Calculated properties

crystal	space group	functional	remark	result
HfCoP	No. 62	r2SCAN	metallic, and in good metals electrons carry most of the heat	bulk over shear modulus 1.67; longitudinal sound speed 5.97 km/s; transverse sound speed 3.44 km/s; mean sound speed 3.82 km/s; Debye temperature 479 K; minimum lattice thermal conductivity 1.3 W/(m K)
SrYb2(PO4)2·2H2O	No. 12	r2SCAN	-	plasma frequency 0.74 eV; rms Fermi velocity 1.31 ×10⁵ m/s; resistivity times mean free path 270 ×10⁻¹⁶ Ω m²; lowest plasma frequency 0.66 eV; highest plasma frequency 0.81 eV; resistivity times mean free path along best axis 209 ×10⁻¹⁶ Ω m²
YGe	No. 141	r2SCAN	-	mean interband ε2 from 800 to 2500 nm 21
LiPtIO6	No. 163	r2SCAN	-	electrons per atom (filled shells, Pt 5d) 7.6; band centre from the valence band top (filled shells, Pt 5d) -3.62 eV; electrons per atom (filled shells, I 5p) 1.5; band centre from the valence band top (filled shells, I 5p) -6.91 eV; electrons per atom (filled shells, O 2p) 4.9; band centre from the valence band top (filled shells, O 2p) -3.38 eV